Simulation summary

| Formula | Space group | Case | Functional | Result |
|---|---|---|---|---|
| NbTa₃P₄ | Pm | +2.4% [100] uniaxial strain | GGA-PBEsol | cell volume per atom 15.9 Å3/atom |
| WMoS₂Se₂ | - | isolated sheet, in-plane εxx = εyy = +1.6% | GFN1-xTB (tight binding) | strain energy 5.532 meV per atom; average in-plane stress σ2D (+ tensile, − compressive) 1.728 N/m |
| Ba₂ZrTiO₆ | Pmm2 | at 3 GPa | GGA-PBE | cell volume per atom 14.0 Å3/atom |
| RbKRhF₆ | F4̄3m | -0.75% [001] uniaxial strain | SevenNet-l3i5 (machine-learned potential) | strain energy 0.054 meV per atom; applied uniaxial stress (σ > 0 for tension) -0.127 GPa |
| W2Ir3Co3 | Amm2 | - | GGA-PBE | density of states N(E) averaged over approximately EF ± 0.2 eV 0.651 states/eV per atom; spin polarization P close to the Fermi level 0.97 %; maximum atom-resolved spin moment 0.596 μ_B |
| Ruddlesden-Popper Sr2TiO4 | I4/mmm | - | MACE-MPA-0 (machine-learned potential) | polycrystalline shear modulus in the Voigt-Reuss-Hill approximation 69.58 GPa; E_Hill 175.0 GPa; C11 223.3 GPa; C12 62.77 GPa; C13 76.66 GPa; C33 203.3 GPa |
| cubic perovskite lead hafnate | - | - | PET-OMat-S (machine-learned potential) | longitudinal sound speed in the polycrystalline material 5.302 km s⁻¹; transverse elastic wave velocity in the polycrystal 2.949 km s⁻¹; Debye temperature from elastic constants 402.6 K |
| Pd₃Si₂ | P6̄m2 | - | AM05 | formation energy per atom -0.43 eV per atom |